Computed values

## In4SnO8 (#12)
MACE-MPA-0 (machine-learned potential) results
lowest optical phonon at the zone centre (negative if imaginary): 61.64 cm⁻¹